Simulation summary

Within LAK, substitutional Cr on the Bi site in rhombohedral perovskite BiAlO3 (1-in-8 replacement) is found to have a calculated widest gap near the Fermi level of 2.881 eV and a calculated gap between filled and empty levels of 2.881 eV.
Substitutional Se on the O site (site 3 of 4) in beryllium lanthanum oxide (Be2La2O5) [C2/c, No. 15] (1-in-20 replacement) was studied in DSH, where its calculated widest gap near the Fermi level equals 5.886 eV and its calculated gap between filled and empty levels equals 5.886 eV.